DFT results

At the rev-vdW-DF2//r2SCAN+rVV10 level, the reaction SiH3CH3(g) → SiH2CH3* + H* (dissociative adsorption) at two neighbouring rebonded atoms at a step's foot (bare Si and bare Si) on clean Si(001)-(2×1) with rebonded SB steps (in-plane supercell area 4.73 nm²) (remark: r2SCAN+rVV10 missed its lab check on barriers; a structure isn't fully relaxed; its electronic state is in doubt; the steps were kept buckled, though a level form with spins is lower in some methods) shows an Ea,rev of 1.88 eV. According to r2SCAN+rVV10, a Si dangling bond (backed by two Si and one O) near the interface of HfO2/SiO2 on Si(001) (0.6 Å into the Si from interface 1, the upper (001) face of Si against SiO2, total charge 0, reaction: Si• + NH3 → Si-NH2 + H) (remark: one path at one site in one model; the bonds that change differ from those named; the released atom ends up bonded, not free; may include a change elsewhere in the stack; the products have a lower arrangement; not checked against measurements) has an Ea,rev of 0.86 eV. At the HSE06-D3(BJ)//r2SCAN+rVV10 with a ωB97M-V cluster correction level, the etch step (*Ge)Si(OH)3 + H2O(g) → *GeH + Si(OH)4(g) (H2O breaking the last Si-Ge back bond; once the site has reacted with 2 H2O) on Si0.5Ge0.5(100)-(2×1), with one H on each dimer atom (at the Si that starts bonded to O at 1.63, O at 1.64, O at 1.64 and Ge at 2.39 Å, whose 2.39 Å bond breaks, 1.22 nm² cell) (remark: r2SCAN+rVV10 missed its lab check on barriers; may include the relief of strain in an etched pit; one random arrangement of the alloy) shows an Ea,rev (from adsorbed products) of 2.11 eV. According to r2SCAN+rVV10, the etch step *OH + *OH → *O + H2O(g) (H2O forming from OH and a neighbouring OH; once the site has reacted with 2 HBr) on clean MgO(100) surface (A_cell = 1.41 nm²) (remark: not checked against measurements; a higher saddle may lie on the way; the initial surface may have a lower form; the saddle covers only a later part of the step; the saddle covers only part of the step) has an Ea,rev (from adsorbed products) of 0.83 eV. At the HSE06-D3(BJ)//r2SCAN+rVV10 level, the etch step (*N)2SiF2 + HF(g) + NH3(g) → (*N)SiF3 + *NH + NH3(g) (HF breaking the Si-N back bond, with NH3 as the proton's relay; once the site has reacted with 1 HF; the site also has a dative bond to *NH2) on β-Si3N4(0001) (OH: 6.0 nm⁻², NH: 6.0 nm⁻²) (A_cell = 1.50 nm²) (remark: r2SCAN+rVV10 missed its lab check on barriers; a higher saddle may lie on the way; a lower path may exist; the saddle covers only a later part of the step; the saddle covers only part of the step; the surface is metastable, as it has a lower form) shows an Ea,rev (from adsorbed products) of 1.37 eV. According to HISS, O-vacancy defect near the interface of an amorphous HfO2 film on amorphous InGa3Zn2O8 (0.2 Å into the amorphous HfO2 from interface 1, total charge 0, reaction: the O vacancy + H2 → 2 H on its cations) (remark: one path at one site in one model; may include a change elsewhere in the stack; the products have a lower arrangement; not checked against measurements) has an Ea,rev of 1.16 eV. According to HISS, V_O near the Si4O5N2/Si(001) interface (0.3 Å into the amorphous Si4O5N2 from interface 1, total charge +1, reaction: Si-H-Si → Si-Si + H on a nearby anion) (remark: one path at one site in one model; an end point may not be fully relaxed; more than one step, with one saddle converged; the products have a lower arrangement; not checked against measurements) has an Ea,rev of 0.63 eV. At the r2SCAN+rVV10 level, the reaction GeH4(g) + H* → GeH3* + H2(g) (exchange with a surface group; the molecule's Ge atom gives one of its own H atoms to the leaving group, and takes the surface's) at a surface Si atom on H-covered Si(001)-2×1, with one P atom just under the site (2.36 nm² cell) (remark: not checked against measurements; other bonds change too; the product isn't quite the equation's; the saddle covers only part of the step) shows an Ea,rev (from adsorbed products) of 0.88 eV. According to r2SCAN+rVV10, the reaction GaCH3(g) + H* → GaH(CH3)* (insertion in a surface bond) at a surface Ga atom on GaN (0001) face covered with adsorbed hydrogen (75% H coverage of the top-layer atoms, lateral cell area 1.05 nm²) (remark: not checked against measurements; other bonds change too) has an Ea,rev of 1.32 eV. According to HSE06-D3(BJ)//r2SCAN+rVV10, the reaction SiH3* + H* → SiH2* + H2(g) (elimination from an adsorbed fragment; the group's H leaves with the other site's H) at two bonded surface atoms (Ge-SiH3 and Ge-H) on H-terminated Ge(110) except at the reaction site (in-plane supercell area 1.36 nm²) (remark: not checked against measurements; other bonds change too) has an Ea,rev (from adsorbed products) of 0.62 eV. According to r2SCAN+rVV10, the ligand transfer O* + CCl4 → O-CCl3* + Cl*, which hands Cl to a top Ti atom (originally bonded to 5 O) on bare r-TiO2(110) (r = rutile) (1.15 nm² slab cell) (remark: not checked against measurements; other bonds change too; sensitive to the slab's thickness; the saddle may be that of another motion) has a reverse reaction barrier of 3.14 eV. According to RPBE, a Si dangling bond with two Ge back bonds and one O back bond near the interface between a HfO2/SiO2 stack and Si0.75Ge0.25(001) strained to the Si lattice constant (0.4 Å into the Si0.75Ge0.25 from interface 4, the lower (001) face of Si0.75Ge0.25 against SiO2, total charge 0, reaction: Si• + NH3 → Si-NH2 + H) (remark: one path at one site in one model; the bonds that change differ from those named; the end was held apart, and is no minimum; the released atom ends up bonded, not free; a doubtful saddle; no saddle lies above both ends; not checked against measurements) has an Ea,rev of 0.00 eV.